Simulation summary

Na3ErCl6 [P21/c], (010) surface, 3.6 Å film by DFT (PBEsol) => average nearest-neighbour interatomic distance 2.556 Å, z_max − z_min of the slab's atomic positions 2.779 Å, minimum nearest-neighbour distance 2.507 Å
Mo4W3Nb2 (11-20) [No. 164], t_film = 4.5 Å by r2SCAN meta-GGA => average nearest-neighbour interatomic distance 2.572 Å, z_max − z_min of the slab's atomic positions 2.345 Å, minimum nearest-neighbour distance 2.532 Å